Calculations on Hf2RuZn in P4/mmm with DFT-r2SCAN (remark: metallic, and in good metals electrons carry most of the heat) yield an electronic thermal conductivity LσT at 300 K (Wiedemann–Franz) of 29 W m⁻¹ K⁻¹, a K/μ of 1.96, a v_l of 4.64 km/s, a transverse wave speed c_T of 2.56 km/s, an average elastic wave velocity v_m of 2.85 km/s, a T_Debye of 328 K and a minimum lattice thermal conductivity of 0.81 W m⁻¹ K⁻¹.